Calculated properties

We ran r2SCAN meta-GGA on monoclinic Ca2AgZn3 (#8) and found that its mean atoms-in-molecules (AIM) charge on Ca is 1.37 e, its mean atoms-in-molecules (AIM) charge on Ag is -0.97 e and its mean atoms-in-molecules (AIM) charge on Zn is -0.59 e.